r²SCAN run on CdI2, sheet finished: conduction band minimum below the vacuum level = 3.77 eV
LDA run on MoSeTe, free-standing 2D crystal finished: CBM effective mass = 0.60 m_0
r²SCAN run on Li2Cr2Al2O7 in P-31c finished: total magnetic moment per atom = 0.00 Bohr magnetons per atom
GGA-PBE run on orthorhombic O6Si2Sn in C222, +3% (100) biaxial strain finished: half-trace of the in-plane stress tensor (compression negative) = 3.553 GPa
LDA run on tetragonal MoO9W2 in P4/mmm (remark: doubtful: it includes the strain energy of another functional's geometry) finished: formation enthalpy = -2.37 eV atom⁻¹
HSE06@PBE run on orthorhombic BaO2Sn in Pma2 finished: calculated direct band gap = 2.613 eV
GGA-PBE run on monoclinic LaLuNa2S4 in C2/m finished: average Na-site bond length (6 nearest neighbors) = 2.969 Å
rev-vdW-DF2 run on monoclinic AsB2N in C2/m (remark: doubtful: the cells may differ in a second way, such as a distortion that only some of them made, so their differences needn't come from the stated change) finished: density of states N(E) averaged over approximately E_F ± 0.2 eV = 0.138 states/eV per atom
GGA-PBEsol run on Au3Ag3Sn2 in Pmm2, -1.6% uniaxial strain along [010] (remark: doubtful) finished: density of states N(E) averaged over approximately E_F ± 0.2 eV = 0.318 states/eV per atom
LDA run on cubic CSi7 in P-43m (remark: doubtful) finished: density of states N(E) averaged over approximately E_F ± 0.2 eV = 0.054 states/eV per atom
SevenNet-l3i5 (machine-learned potential) run on rhombohedral Cl4CsLa in R-3m, at the lattice parameters of CsLuCl4 finished: G_Hill = 11.16 GPa, Hill-averaged Young's modulus = 30.22 GPa, elastic stiffness coefficient c11 = 50.52 GPa, elastic stiffness coefficient c12 = 33.26 GPa, elastic stiffness coefficient c13 = 25.32 GPa, elastic stiffness coefficient c33 = 44.94 GPa
PBEsol+D3 run on tetragonal MgCl2 (anhydrous magnesium chloride) in P42/mnm, biaxially strained by +2% in the (001) plane, cell otherwise fixed finished: calculated energy gap = 4.49 eV [experimental value: unstrained MgCl2 (R-3m): band gap 9.2 eV]